Simulation summary

Formula	Symmetry	System	Functional	Calculated energy band gap [eV]
ordered W₀.₅Mo₀.₅N	Pmm2	+4.5% biaxial strain in the (010) plane	r2SCAN	0.00